Computed values

## 2H-metallic silver, shear strain of +2.25% between the [0001] and [11-20] directions
r2SCAN+SOC results
D(E) averaged from about 0.2 eV below to about 0.2 eV above E_F: 0.267 states/eV per atom
average electron speed at the Fermi level: 14.10 10⁵ m/s
strain energy: 0.459 meV per atom
shear stress: 0.511 GPa

## CuSn2 (Fm-3m)
DFT-LDA results
remark: doubtful
D(E) averaged from about 0.2 eV below to about 0.2 eV above E_F: 0.508 states/eV per atom
average electron speed at the Fermi level: 10.70 10⁵ m/s

## CuGaSTe (P-3m1)
HSE06+D3(BJ) results
D(E) averaged from about 0.2 eV below to about 0.2 eV above E_F: 0.544 states/eV per atom

## orthorhombic HgSnSe (Cmme), P = 4.5 GPa
r2SCAN meta-GGA results
D(E) averaged from about 0.2 eV below to about 0.2 eV above E_F: 0.128 states/eV per atom

## tetragonal Mg6LaHf (P4/mmm)
DFT-LDA results
D(E) averaged from about 0.2 eV below to about 0.2 eV above E_F: 0.532 states/eV per atom

## monoclinic AgCuAl2 (Cm)
DFT-LDA results
D(E) averaged from about 0.2 eV below to about 0.2 eV above E_F: 0.326 states/eV per atom
average electron speed at the Fermi level: 9.498 10⁵ m/s
direction-averaged ω_p: 8.107 eV
direction-averaged ρλ: 8.478 10⁻¹⁶ Ω m²

## NiAs-type ScTe (P63/mmc)
r2SCAN meta-GGA results
D(E) averaged from about 0.2 eV below to about 0.2 eV above E_F: 0.771 states/eV per atom

## LuCoPO (P4/nmm)
HSE06 hybrid DFT results
D(E) averaged from about 0.2 eV below to about 0.2 eV above E_F: 0.140 states/eV per atom
DOS spin polarization near E_F: 33.09 %
highest spin moment of any atom: 0.744 μB

## hexagonal SrZn5 (P6/mmm)
r2SCAN meta-GGA results
remark: doubtful
D(E) averaged from about 0.2 eV below to about 0.2 eV above E_F: 0.326 states/eV per atom

## orthorhombic CaNiGa2 (Cmcm), at the lattice parameters of CaZnGa2
WC results
D(E) averaged from about 0.2 eV below to about 0.2 eV above E_F: 0.533 states/eV per atom

## monoclinic Nb3C2 (C2/m)
DFT (PBEsol) results
D(E) averaged from about 0.2 eV below to about 0.2 eV above E_F: 0.509 states/eV per atom
G_H: 131.4 GPa
polycrystalline Young's modulus (Hill): 332.9 GPa
Poisson's ratio (Hill): 0.267
longitudinal sound speed in the polycrystalline material: 7.268 km/s
isotropic aggregate V_S: 4.100 km/s

## tetragonal MgSr2Al7 (P-4m2)
DFT (PBEsol) results
remark: doubtful
D(E) averaged from about 0.2 eV below to about 0.2 eV above E_F: 0.262 states/eV per atom

## rhombohedral La4Zr (R-3m), P = 2 GPa
r2SCAN meta-GGA results
D(E) averaged from about 0.2 eV below to about 0.2 eV above E_F: 1.369 states/eV per atom

## CoPt2Al4 (R-3m), +2.4% biaxial strain in the (0001) plane
DFT (PBEsol) results
D(E) averaged from about 0.2 eV below to about 0.2 eV above E_F: 0.199 states/eV per atom
strain energy: 16.34 meV per atom
average of the two in-plane principal stresses (tension taken as positive): 7.332 GPa

## tetragonal TiMg (P4/nmm)
r2SCAN+D3(BJ)-ATM results
remark: doubtful
D(E) averaged from about 0.2 eV below to about 0.2 eV above E_F: 0.513 states/eV per atom
average electron speed at the Fermi level: 3.051 10⁵ m/s

## trigonal HfSeTe (P3m1)
DFT-LDA results
D(E) averaged from about 0.2 eV below to about 0.2 eV above E_F: 0.267 states/eV per atom
average electron speed at the Fermi level: 4.650 10⁵ m/s

## tetragonal Sc2AgIn (P4/mmm), P = 1 GPa
DFT-LDA results
D(E) averaged from about 0.2 eV below to about 0.2 eV above E_F: 0.895 states/eV per atom
average electron speed at the Fermi level: 2.764 10⁵ m/s

## hexagonal Sn3Cu2In (P-6m2)
DFT-LDA results
D(E) averaged from about 0.2 eV below to about 0.2 eV above E_F: 0.402 states/eV per atom

## orthorhombic TaV2C (Cmcm)
AM05 results
D(E) averaged from about 0.2 eV below to about 0.2 eV above E_F: 0.444 states/eV per atom

## Co2ZrGe2 (I4/mmm), +1.6% biaxial strain in the (110) plane, other dimensions held
HSE06 hybrid DFT results
D(E) averaged from about 0.2 eV below to about 0.2 eV above E_F: 0.340 states/eV per atom
strain energy: 9.764 meV per atom
average of the two in-plane principal stresses (tension taken as positive): 6.536 GPa

## monoclinic Ca2N2H (C2/c), at the lattice parameters of Ba2N2H
HSE06 hybrid DFT results
remark: doubtful: the k-mesh, or the interpolation on it, may be too coarse
D(E) averaged from about 0.2 eV below to about 0.2 eV above E_F: 0.183 states/eV per atom

## L12 NiAu3
r2SCAN meta-GGA results
remark: doubtful
D(E) averaged from about 0.2 eV below to about 0.2 eV above E_F: 0.610 states/eV per atom
average electron speed at the Fermi level: 4.684 10⁵ m/s

## trigonal WHf2S5Te (P3m1)
rVV10 results
D(E) averaged from about 0.2 eV below to about 0.2 eV above E_F: 0.490 states/eV per atom
G_H: 18.28 GPa
polycrystalline Young's modulus (Hill): 48.21 GPa
elastic constant C11: 109.7 GPa
elastic constant C12: 63.95 GPa
elastic constant C13: 12.79 GPa

## hexagonal CuAl5 (P-62m)
r2SCAN meta-GGA results
D(E) averaged from about 0.2 eV below to about 0.2 eV above E_F: 0.374 states/eV per atom
direction-averaged ω_p: 10.17 eV
Drude plasma frequency for light polarized in the basal plane: 9.629 eV
free-carrier plasma energy in the c direction: 11.17 eV
direction-averaged ρλ: 6.477 10⁻¹⁶ Ω m²
basal-plane resistivity scaling figure of merit (ρ_0λ): 7.037 10⁻¹⁶ Ω m²

## orthorhombic ordered Sn0.25Si0.25Ge0.5 (Fmm2), +1.5% isotropic strain within the (010) plane
SOGGA results
D(E) averaged from about 0.2 eV below to about 0.2 eV above E_F: 0.067 states/eV per atom
strain energy: 3.187 meV per atom
average of the two in-plane principal stresses (tension taken as positive): 1.361 GPa

## rhombohedral Mo3Nb3Pt2 (R32)
LDA (VWN) results
remark: doubtful: the average over energy may be far from the value at the Fermi level itself, and can even change the other way
D(E) averaged from about 0.2 eV below to about 0.2 eV above E_F: 1.233 states/eV per atom

## hexagonal LiAgRuH6 (P-6m2), at the lattice parameters of LiInRuH6
r2SCAN meta-GGA results
D(E) averaged from about 0.2 eV below to about 0.2 eV above E_F: 0.291 states/eV per atom

## tetragonal Ba4LiZn (P4/mmm)
DFT (PBEsol) results
D(E) averaged from about 0.2 eV below to about 0.2 eV above E_F: 1.200 states/eV per atom
G_H: 9.32 GPa
polycrystalline Young's modulus (Hill): 22.29 GPa
elastic constant C11: 28.15 GPa
elastic constant C12: 5.75 GPa
elastic constant C13: 6.27 GPa

## Y3LiCu2 (P4/mmm)
LDA (VWN) results
D(E) averaged from about 0.2 eV below to about 0.2 eV above E_F: 0.741 states/eV per atom

## trigonal CaYCo2Ge2 (P-3m1)
DFT (PBEsol) results
D(E) averaged from about 0.2 eV below to about 0.2 eV above E_F: 0.817 states/eV per atom
G_H: 34.11 GPa
polycrystalline Young's modulus (Hill): 90.35 GPa
elastic constant C11: 161.3 GPa
elastic constant C12: 88.47 GPa
elastic constant C13: 70.31 GPa

## monoclinic Nb3S5Te (Cm)
DFT-LDA results
D(E) averaged from about 0.2 eV below to about 0.2 eV above E_F: 0.979 states/eV per atom

## tetragonal Ni5Ag (P4/mmm), at the lattice parameters of Pd5Ag
HSE06 hybrid DFT results
remark: doubtful: a control may not isolate what it is meant to, or may not be quite as described
D(E) averaged from about 0.2 eV below to about 0.2 eV above E_F: 0.475 states/eV per atom
DOS spin polarization near E_F: -51.97 %
highest spin moment of any atom: 1.168 μB